Computed values

## Ga4N2AsSb (space group Pmm2, No. 25)
r2SCAN results
remark: without LO-TO splitting
maximum zone-center phonon frequency (no LO-TO splitting): 624 cm^-1

## NiCu5Pd3 (space group Imm2)
EAM (force field) results
Hill shear modulus: 34.01 GPa
Young's modulus E in the Hill approximation: 94.01 GPa
ν (Hill average): 0.382
longitudinal wave velocity of the polycrystalline aggregate: 4.228 km s⁻¹
transverse wave speed c_T in a polycrystalline solid: 1.848 km s⁻¹
Debye temperature (elastic): 265.0 K

## BaPtPb3 (space group I4mm)
HSE06 results
calculated energy band gap: 0.00 eV

## Bi2ZnHf6 (space group P-62m, No. 189)
SevenNet-l3i5 (machine-learned potential) results
average volume per atom: 22.3 Å^3/atom

## AlCuAu2Te4 (space group C2, No. 5)
PBEsol results
average volume per atom: 28.2 Å^3/atom

## FeC4N6 (space group P42/mnm, No. 136)
PET-OMat-S+D3(BJ) (machine-learned potential) results
average volume per atom: 13.2 Å^3/atom

## Mn4LaCaGe4 (space group P4/mmm, No. 123)
HSE03 results
remark: doubtful
average volume per atom: 20.5 Å^3/atom

## Fe2CaB2 (space group I4/mmm, No. 139)
SevenNet-l3i5 (machine-learned potential) results
average volume per atom: 13.2 Å^3/atom

## Pd5Ag2Cu2Sn3 (space group Imm2), +2.4% uniaxial strain along [001]
r2SCAN results
average volume per atom: 16.4 Å^3/atom

## Mn2Fe5Co (space group P4mm)
MEAM (force field) results
average volume per atom: 11.7 Å^3/atom

## InCoTiHf (space group P4mm, No. 99)
PBEsol results
unit-cell parameter a: 2.966 Å
unit-cell parameter c: 7.623 Å
calculated density: 9.911 g/cm^3
mean NN distance: 2.673 Å

## cristobalite-type GeO2 (space group P41212, No. 92)
HSE06 results
calculated E_g^dir: 5.330 eV
directionally averaged hole effective mass (harmonic mean): 2.662 mₑ
measured: GeO2 (rutile, P42/mnm): band gap 4.68 eV

## ReMo2S4Se2 (space group Cm, No. 8)
mBEEF results
remark: doubtful: it includes the strain energy of another functional's geometry
ΔH_f: -0.52 eV/atom

## C7H7NO3Se (space group P-1, No. 2)
r2SCAN+D3(BJ) results
average volume per atom: 10.0 Å^3/atom

## NiMn2Ta3 (space group Cmmm, No. 65)
MACE-MPA-0 (machine-learned potential) results
average volume per atom: 14.3 Å^3/atom

## Nb2Ti (space group Cmcm, No. 63), +1% biaxial strain parallel to (100)
r2SCAN+SOC results
DOS near E_F (about ±0.2 eV): 1.433 states/eV per atom

## Mn3Hg3Se2Te4 (space group P3m1, No. 156)
PBEsol results
DOS near E_F (about ±0.4 eV): 0.382 states/eV per atom
degree of spin polarisation around E_F: -70.00 %
largest on-site spin moment: 4.182 μB

## Cu3Ti-type SnCu3, uniaxial [010] strain of +1.2%
PET-OMAD-S (machine-learned potential) results
elastic strain energy: 0.708 meV/atom
uniaxial tensile stress (negative in compression): 1.240 GPa

## ZnAg2S2 (space group P21/c, No. 14)
PBEsol results
average electron effective mass: 0.14 mₑ

## Ni2CuCr (space group F222, No. 22)
MACE-MPA-0 (machine-learned potential) results
Hill shear modulus: 83.71 GPa
Young's modulus E in the Hill approximation: 214.6 GPa
highest zone-center phonon frequency of the computed cell: 270.2 cm^-1
ν (Hill average): 0.282
longitudinal wave velocity of the polycrystalline aggregate: 5.766 km s⁻¹
transverse wave speed c_T in a polycrystalline solid: 3.177 km s⁻¹

## Ta3HfSi2C6 (space group P3m1, No. 156)
MS-PBEl results
calculated energy band gap: 0.00 eV

## Cd3Be2Se4Te (space group R3m), +3% uniaxial strain along [0001]
PET-OMat-S (machine-learned potential) results
average volume per atom: 26.0 Å^3/atom

## SnCuAg2 (space group P4/mmm, No. 123)
OFR2 results
DOS near E_F (about ±0.2 eV): 0.295 states/eV per atom
mean Fermi velocity ⟨v_F⟩: 11.14 10⁵ m/s

## InRh2Pu2 (space group P4/mbm, No. 127)
PBEsol results
elastic stiffness constant C13: 101.1 GPa
elastic stiffness constant C33: 143.3 GPa
elastic stiffness constant C44: 32.32 GPa
largest on-site spin moment: 4.562 μB
ν (Hill average): 0.383
longitudinal wave velocity of the polycrystalline aggregate: 3.436 km s⁻¹

## KCsSeF6 (space group P312, No. 149)
r2SCAN results
median of the optical transition energies: 8.893 eV

## Ni2P (space group I4/mcm, No. 140)
MACE-MPA-0 (machine-learned potential) results
ΔH_f: -0.30 eV/atom
measured: Ni2P (P-62m): formation enthalpy -44 kcal/mol (298 K)

## C36H32O4 (space group P-1, No. 2), external pressure of 3 GPa
rev-vdW-DF2 results
calculated E_g^dir: 3.277 eV

## Hg3GeO4 (space group P1, No. 1), +1.5% biaxial strain in (100), no Poisson relaxation
r2SCAN+D3(BJ) results
calculated energy band gap: 2.03 eV

## Ag3Cr (space group Pm-3m, No. 221)
PBEsol results
DOS near E_F (about ±0.2 eV): 0.347 states/eV per atom
mean Fermi velocity ⟨v_F⟩: 7.096 10⁵ m/s
degree of spin polarisation around E_F: -21.34 %
largest on-site spin moment: 3.784 μB

## GaW3C2 (space group P63/mmc, No. 194), -2.4% biaxial strain in (0001), no Poisson relaxation
HSE06 results
calculated energy band gap: 0.00 eV

## Sn2TiSc3N2 (space group P3m1, No. 156), +1.6% biaxial strain parallel to (0001)
HSE06 results
calculated energy band gap: 0.00 eV

## InGaWO6 (space group P-31c)
PET-MAD-S 1.6 (machine-learned potential) results
bulk modulus B_0: 177 GPa